{"formula": "orthorhombic TaPd6Cu5", "sg": "Cmmm", "xc": "r²SCAN+SOC", "density of states N(E) averaged over approximately EF ± 0.4 eV [states/eV per atom]": 0.337}
{"formula": "MnP-type nickel germanide", "xc": "rev-vdW-DF2", "calculated band-gap energy [eV]": 0.00}
{"formula": "Sc2Ti2Sn2N", "sg": "I4/mmm", "case": "(001) surface, 14.7 Å film", "xc": "r2SCAN", "calculated band-gap energy [eV]": 0.00}
{"formula": "rhombohedral Sr3Ca5(11-20)", "sg": "R-3m", "case": "slab thickness = 10.0 Å", "xc": "PBEsol", "vacuum work function [eV]": 2.72}